First-principles data

Calculations on PtPd3Si2Ge2 in Cmc21 with PET-OMat-S (machine-learned potential) yield a bulk modulus of 138 GPa.